DFT results

crystal	space group	case	theory	result
YCu3P2	#12	(001) face, film thickness 12.7 Å	PBEsol	work function Φ 2.62 eV
BaSr2RhO5	#71	(100) face, film thickness 7.6 Å	HSE06	ionization potential (IP) 3.81 eV